Formula & Space group & Functional & Result \\
\hline
ScCdSn & Cmmm & r2SCAN+rVV10 & atomic volume 22 Å³ per atom \\
SrPd3Cu2(10-11) surface & P6/mmm & r2SCAN+rVV10 & surface energy γ 1.7 J m-2 \\